Calculated properties

[SevenNet-l3i5 (machine-learned potential)] NaLuAs₂O₇ (space group No. 5): heat of formation = -1.98 eV atom⁻¹
[PET-OMat-S (machine-learned potential)] MnRh4 (space group I4/m) (remark: not the ground state): heat of formation = -0.09 eV atom⁻¹